DFT results

crystal  space group  system  theory  result
Ge4Si11C  Pm, No. 6  neutral vacant silicon site (site 8 of 11), 32-atom supercell  optB86b-vdW  density of states N(E) averaged over approximately EF ± 0.4 eV 0.153 states/eV per atom
AuCu4Si  C2/m, No. 12  -  DFT-HSE06  density of states N(E) averaged over approximately EF ± 0.4 eV 0.280 states/eV per atom
Ag7Cu2  P-3m1, No. 164  substitutional platinum impurity at the silver site (site 2 of 4), 1 in every 28 substituted  DFT-PBEsol  density of states N(E) averaged over approximately EF ± 0.4 eV 0.272 states/eV per atom
TiCu2  Fd-3m, No. 227  -  v2-sregTM  density of states N(E) averaged over approximately EF ± 0.4 eV 1.055 states/eV per atom; degree of spin polarisation around EF 31.59 %; largest atomic spin magnetic moment 1.095 Bohr magnetons